First-principles data

Formula & System & Theory & Remark & Result \\
\hline
O interstitial near the amorphous La2O3/amorphous SiO2 interface & 2.7 Å inside amorphous La2O3 from interface 1, 2×La + 1×O bonding in charge state 0, 3×La + 1×Si in charge state -2 & DFT-HSE06 & one site in one model; a metastable level; this method missed its lab check & thermodynamic charge-state transition energy (0/-1) measured from the valence band top of amorphous La2O3 1.93 eV; trap level (0/-1) below EC of a-La2O3 2.80 eV; thermodynamic charge-state transition energy (0/-1) measured from the valence band top of amorphous SiO2 4.03 eV; trap level (0/-1) below EC of a-SiO2 3.45 eV \\
additional B atom in a-Ti35Si22N43 & averaged over supercells, no ZPE correction & PBEsol on rescaled r2SCAN geometries & not checked against measurements; an unconverged hop may be higher; for H in metallic glasses such barriers are mostly above the measured ones; a learned potential made the glass & Ea for permeation per atom, referenced to α-rhombohedral B 1.87 eV \\